First-principles data

Q: What does PW91 give for cubic hafnium oxide (Fm-3m, cubic) (remark: doubtful: it includes the strain energy of another functional's geometry)?
A: The energy relative to the Pa-3 phase is -68.96 meV per atom.

Task: estimate the PW91 result for rock-salt AlAs (Fm-3m) (remark: doubtful: it includes the strain energy of another functional's geometry).
Answer: energy relative to the Pa-3 phase 144.7 meV per atom

Q: What does GGA-PBE give for gamma-copper(I) bromide (remark: doubtful: it includes the strain energy of another functional's geometry)?
A: The energy relative to the Pa-3 phase is 4.83 meV per atom.

Q: What does GGA-PBEsol give for trigonal platinum dibismuthide (P-3m1, trigonal) (started as P-3m1) (remark: doubtful: it includes the strain energy of another functional's geometry)?
A: The energy relative to the Pa-3 phase is 38.59 meV per atom.

Q: What does PET-OMat-S (machine-learned potential) give for 1T-MnTe2 (P-3m1) (remark: doubtful: it includes the strain energy of another functional's geometry)?
A: The energy relative to the Pa-3 phase is -84.13 meV per atom.